First-principles data

Formula; Symmetry; System; Method; ΔE_sub [eV]
cupric oxide; P4₂/mmc; nitrogen dopant on an oxygen site, 1 in every 16 substituted; DFT-r2SCAN; 2.66